LAK on r2SCAN geometries predicts that an O atom (bonded to 2 In and 2 Zn at 1.88 to 2.48 Å) in amorphous In-Ga-Zn oxide (In:Ga:Zn = 3:2:1) (defect-free, quenched sample 5) (remark: such values missed their lab check; a learned potential made the glass; the sign means little, as η is near 1) has a ¹⁷O QCC (C_Q) of -1.43 MHz. r2SCAN with semicore states predicts that an O atom (bonded to 1 In, 1 Ga and 2 Zn at 2.04 to 2.13 Å) in amorphous In-Ga-Zn oxide (In:Ga:Zn = 2:1:3) (defect-free, quenched sample 6) (remark: such values missed their lab check; a learned potential made the glass) has a ¹⁷O QCC (C_Q) of 2.79 MHz. DFT-r2SCAN gives an O atom (bonded to 3 Ga; 2.78 Å from the defect) at an O vacancy holding two H (charge +2; as one H on metal and a hydroxyl; the missing O was bonded to 3 Ga; nearest metals Ga at 1.9 Å, Ga at 2.3 Å, Ga at 2.5 Å, Ga at 2.7 Å and Ga at 2.9 Å) in Ga2O3 with an amorphous structure (remark: such values missed their lab check; a learned potential made the glass) a ¹⁷O QCC (C_Q) of 3.68 MHz and a quadrupolar asymmetry parameter η_Q of 0.24. DFT-r2SCAN predicts that an O atom (bonded to 2 In and 1 Zn; 3.00 Å from the defect) at interstitial H (charge -1; as H on metal; nearest metals In at 1.8 Å, In at 1.9 Å, Zn at 2.2 Å, Zn at 3.5 Å and In at 3.5 Å) in amorphous In-Zn oxide (In:Zn = 5:1) (remark: such values missed their lab check; a learned potential made the glass; usually not the lowest form at this charge) has a ¹⁷O QCC (C_Q) of 3.93 MHz and a quadrupolar asymmetry parameter η_Q of 0.37. HSE06 on r2SCAN geometries predicts that an O atom (bonded to 4 In; 3.03 Å from the defect) at an O vacancy (charge +2; the missing O was bonded to 2 In and 2 Zn; nearest metals Zn at 1.8 Å, Zn at 2.0 Å, In at 2.4 Å, In at 2.4 Å and Ga at 3.1 Å) in a-In–Ga–Zn–O with cation ratio In:Ga:Zn = 5:1:3 (remark: such values missed their lab check; a learned potential made the glass; includes a lasting rearrangement of the glass; the sign means little, as η is near 1) has a ¹⁷O QCC (C_Q) of 2.76 MHz. LAK on r2SCAN geometries gives an O atom (bonded to 2 Ga and 2 Zn; 3.91 Å from the defect) at interstitial H (charge -1; as a hydroxyl; nearest metals Zn at 2.3 Å, Zn at 2.5 Å, Zn at 2.6 Å, Zn at 2.6 Å and Ga at 2.8 Å) in a-GaZnO (Ga:Zn = 1:1) (remark: such values missed their lab check; a learned potential made the glass; metals trap two of the electrons) a ¹⁷O QCC (C_Q) of 3.61 MHz. HSE06 on r2SCAN geometries predicts that an O atom (bonded to 2 Ga and 1 Zn; 3.87 Å from the defect) at an O vacancy (charge +2; the missing O was bonded to 3 Ga; nearest metals Ga at 1.9 Å, Ga at 2.1 Å, Ga at 2.4 Å, Ga at 3.3 Å and Ga at 3.3 Å) in amorphous In-Ga-Zn oxide (In:Ga:Zn = 1:3:2) (remark: such values missed their lab check; a learned potential made the glass; includes a lasting rearrangement of the glass) has a ¹⁷O QCC (C_Q) of 5.69 MHz. LAK on r2SCAN geometries gives an O atom (bonded to 3 In and 1 Ga at 1.90 to 2.52 Å) in amorphous In-Ga oxide (In:Ga = 2:1) (defect-free, quenched sample 7) (remark: such values missed their lab check; a learned potential made the glass; the sign means little, as η is near 1) a ¹⁷O QCC (C_Q) of 3.00 MHz. DFT-r2SCAN gives an O atom (bonded to 4 In; 3.53 Å from the defect) at interstitial H (charge +1; as a hydroxyl; nearest metals Zn at 2.5 Å, In at 2.8 Å, In at 2.9 Å, In at 2.9 Å and In at 3.0 Å) in a-In–Ga–Zn–O with cation ratio In:Ga:Zn = 10:1:1 (remark: such values missed their lab check; a learned potential made the glass) a ¹⁷O QCC (C_Q) of 0.64 MHz and a quadrupolar asymmetry parameter η_Q of 0.19. HSE06 on r2SCAN geometries predicts that an O atom (bonded to 2 In and 1 Ga; 3.34 Å from the defect) at interstitial H (charge -1; as H on metal; nearest metals Zn at 1.7 Å, Ga at 1.7 Å, Zn at 2.6 Å, Ga at 3.2 Å and In at 3.3 Å) in amorphous In-Ga-Zn oxide (In:Ga:Zn = 1:1:2) (remark: such values missed their lab check; a learned potential made the glass; usually not the lowest form at this charge; includes a lasting rearrangement of the glass) has a ¹⁷O QCC (C_Q) of 5.03 MHz. LAK on r2SCAN geometries predicts that an O atom (bonded to 1 In and 2 Ga at 1.83 to 2.09 Å) in a-InGaO (In:Ga = 1:1) (defect-free, quenched sample 8) (remark: such values missed their lab check; a learned potential made the glass) has a ¹⁷O QCC (C_Q) of 5.31 MHz. DFT-r2SCAN predicts that an O atom (bonded to 1 In and 2 Ga; 2.78 Å from the defect) at interstitial H (charge +1; as a hydroxyl; nearest metals Zn at 2.2 Å, Zn at 2.6 Å, Ga at 2.7 Å, Ga at 2.8 Å and In at 2.9 Å) in a-In–Ga–Zn–O with cation ratio In:Ga:Zn = 1:2:1 (remark: such values missed their lab check; a learned potential made the glass) has a ¹⁷O QCC (C_Q) of 5.28 MHz and a quadrupolar asymmetry parameter η_Q of 0.35. LAK on r2SCAN geometries gives an O atom (bonded to 1 In and 2 Ga; 3.89 Å from the defect) at interstitial H (charge -1; as a hydroxyl; nearest metals Ga at 2.6 Å, Ga at 2.6 Å, Ga at 2.8 Å, Ga at 2.8 Å and In at 3.0 Å) in a-InGaO (In:Ga = 1:5) (remark: such values missed their lab check; a learned potential made the glass; the structure isn't a minimum in HSE06; metals trap two of the electrons, and in HSE06 such forms are almost never as stable as charge +1; includes a lasting rearrangement of the glass) a ¹⁷O QCC (C_Q) of 4.63 MHz. DFT-r2SCAN predicts that an O atom (neighbours Zn at 1.94 Å (which has 4 O), Zn at 1.96 Å (3 O), In at 2.26 Å (5 O), In at 2.32 Å (6 O); 2.61 Å from the defect) at an O vacancy holding one H (charge +1; as H on metal; the missing O was bonded to 4 Zn; nearest metals Zn at 1.9 Å, Zn at 1.9 Å, Zn at 2.0 Å, Zn at 2.5 Å and Zn at 3.5 Å) in a-InZnO (In:Zn = 1:2) (remark: such values missed their lab check; a learned potential made the glass) has a ¹⁷O QCC (C_Q) of -1.57 MHz and a quadrupolar asymmetry parameter η_Q of 0.45. LAK on r2SCAN geometries predicts that an O atom (bonded to 2 In and 2 Zn at 1.97 to 2.22 Å) in amorphous In-Ga-Zn oxide (In:Ga:Zn = 5:1:6) (defect-free, quenched sample 5) (remark: such values missed their lab check; a learned potential made the glass) has a ¹⁷O QCC (C_Q) of 2.86 MHz. LAK on r2SCAN geometries gives an O atom (bonded to 2 Ga and 1 Zn; 2.74 Å from the defect) at interstitial H (charge -1; as a hydroxyl; nearest metals Ga at 2.5 Å, Ga at 2.5 Å, Ga at 2.5 Å, Zn at 2.6 Å and Ga at 3.2 Å) in a-GaZnO (Ga:Zn = 5:1) (remark: such values missed their lab check; a learned potential made the glass; metals trap two of the electrons) a ¹⁷O QCC (C_Q) of 5.15 MHz. HSE06 on r2SCAN geometries gives an O atom (bonded to 1 In and 2 Ga; 2.79 Å from the defect) at an O vacancy holding one H (charge +1; as H on metal; the missing O was bonded to 3 Ga; nearest metals Ga at 1.9 Å, Ga at 1.9 Å, Ga at 2.6 Å, In at 3.2 Å and Ga at 3.3 Å) in a-InGaO (In:Ga = 1:2) (remark: such values missed their lab check; a learned potential made the glass) a ¹⁷O QCC (C_Q) of 5.63 MHz. DFT-r2SCAN gives an O atom (bonded to 3 In; 2.93 Å from the defect) at an O vacancy (charge 0; the missing O was bonded to 3 In; nearest metals In at 1.6 Å, In at 2.0 Å, In at 2.4 Å, Zn at 3.1 Å and In at 3.5 Å) in a-InZnO (In:Zn = 2:1) (remark: such values missed their lab check; a learned potential made the glass) a ¹⁷O QCC (C_Q) of -2.93 MHz and a quadrupolar asymmetry parameter η_Q of 0.26. HSE06 on r2SCAN geometries gives an O atom (bonded to 1 Ga and 2 Zn; 3.92 Å from the defect) at interstitial H (charge -1; as H on metal; nearest metals Zn at 1.5 Å, Zn at 2.0 Å, Zn at 2.7 Å, Zn at 2.8 Å and Zn at 3.0 Å) in a-GaZnO (Ga:Zn = 1:5) (remark: such values missed their lab check; a learned potential made the glass; usually not the lowest form at this charge) a ¹⁷O QCC (C_Q) of 4.23 MHz. LAK on r2SCAN geometries predicts that an O atom (bonded to 3 Ga; 3.26 Å from the defect) at an O vacancy (charge +2; the missing O was bonded to 1 In, 1 Ga and 1 Zn; nearest metals Zn at 2.2 Å, In at 2.4 Å, Ga at 2.7 Å, Ga at 3.2 Å and Ga at 3.8 Å) in a-In–Ga–Zn–O with cation ratio In:Ga:Zn = 1:4:1 (remark: such values missed their lab check; a learned potential made the glass) has a ¹⁷O QCC (C_Q) of 4.10 MHz. HSE06 on r2SCAN geometries predicts that an O atom (bonded to 1 In and 3 Zn; 2.84 Å from the defect) at interstitial H (charge -1; as a hydroxyl; nearest metals In at 2.5 Å, In at 2.6 Å, Zn at 2.6 Å, Zn at 2.7 Å and Zn at 2.7 Å) in a-In–Ga–Zn–O with cation ratio In:Ga:Zn = 3:1:2 (remark: such values missed their lab check; a learned potential made the glass; metals trap two of the electrons, and in HSE06 such forms are almost never as stable as charge +1; includes a lasting rearrangement of the glass) has a ¹⁷O QCC (C_Q) of -2.40 MHz. r2SCAN with semicore states predicts that an O atom (bonded to 2 In and 2 Zn at 1.98 to 2.22 Å) in a-InZnO (In:Zn = 1:3) (defect-free, quenched sample 5) (remark: such values missed their lab check; a learned potential made the glass) has a ¹⁷O QCC (C_Q) of -1.70 MHz. r2SCAN with semicore states predicts that an O atom (bonded to 4 In at 2.04 to 2.32 Å) in amorphous In-Ga oxide (In:Ga = 3:1) (defect-free, quenched sample 8) (remark: such values missed their lab check; a learned potential made the glass) has a ¹⁷O QCC (C_Q) of -3.26 MHz. LAK on r2SCAN geometries predicts that an O atom (bonded to 2 In, 1 Ga and 1 Zn; 3.19 Å from the defect) at an O vacancy holding one H (charge +1; as H on metal; the missing O was bonded to 1 In, 1 Ga and 1 Zn; nearest metals Ga at 1.9 Å, Zn at 2.2 Å, Zn at 2.7 Å, In at 3.0 Å and Ga at 3.7 Å) in a-In–Ga–Zn–O with cation ratio In:Ga:Zn = 2:1:2 (remark: such values missed their lab check; a learned potential made the glass) has a ¹⁷O QCC (C_Q) of -2.30 MHz.